DFT results

[r2SCAN shifted to the HSE06 gap] AgF6TeTl (space group P3): n∞ = 1.72, high-frequency dielectric constant ε∞ = 2.95, n at 589 nm = 1.75, long-wavelength Δn = 0.072, Δn(589 nm) = 0.080, Abbe number Vd = 35